Calculated properties

[r²SCAN] Ti2CN (P-3m1): electronic density of states near the Fermi level (within about 0.4 eV) = 0.276 states/eV per atom
[DFT-LDA] PdPt2Si3 (P4mm): electronic density of states near the Fermi level (within about 0.4 eV) = 0.181 states/eV per atom
[LAK] Nb2WVO8 (Cmm2): electronic density of states near the Fermi level (within about 0.4 eV) = 0.215 states/eV per atom, spin polarization P close to the Fermi level = 34.16 %, maximum site-projected spin moment = 2.036 μB
[r²SCAN+D3(BJ)] TaAsI (P-6m2): electronic density of states near the Fermi level (within about 0.4 eV) = 0.672 states/eV per atom